Simulation summary

| compound | symmetry | system | functional | remark | result |
|---|---|---|---|---|---|
| lead diphosphate | P2₁/c | - | GGA-PBE | doubtful | hole mass (harmonic mean over directions) 1.439 m_e |
| KCaF3 | Pm-3m | - | GGA-PBE | doubtful | hole mass (harmonic mean over directions) 3.856 m_e |
| YIn2BN4 | I4/mmm | - | GGA-PBEsol | doubtful | hole mass (harmonic mean over directions) 0.522 m_e |
| bismuth disulfide | C2/m | - | GGA-PBE | doubtful | hole mass (harmonic mean over directions) 0.299 m_e |
| orthorhombic tridymite (silicon(IV) oxide) | C222₁ | +4.5% [010] uniaxial strain | GGA-PBEsol | doubtful | hole mass (harmonic mean over directions) 2.144 m_e |
| aluminum(III) oxide | R3̄ | - | mBJ | - | hole mass (harmonic mean over directions) 2.474 m_e |
| Mg4HfSiO8 | C2/m | -2% uniaxial strain along [010] | GGA-PBE | doubtful | hole mass (harmonic mean over directions) 3.077 m_e |
| Li2CuW2O8 | P-1 | -3% uniaxial strain along [100] | revPBE | doubtful | hole mass (harmonic mean over directions) 1.364 m_e |
| Al₂GeSiO₇ | Cm | - | rev-vdW-DF2 | doubtful | hole mass (harmonic mean over directions) 1.932 m_e |
| CuPt-ordered Ga₀.₅Al₀.₅As | R3m | - | GLLB-SC | - | hole mass (harmonic mean over directions) 0.161 m_e |
| ordered In₀.₂₅Ga₀.₇₅Se | P3m1 | -1% isotropic strain within the (0001) plane | r2SCAN+rVV10 | - | hole mass (harmonic mean over directions) 0.312 m_e; energy relative to the unstrained cell 1.825 meV/atom; mean in-plane stress, positive in tension -1.169 GPa |
| BaCaTi2O6 | P4/mmm | +0.8% uniaxial strain along [110] | GGA-PBE | doubtful | hole mass (harmonic mean over directions) 1.231 m_e |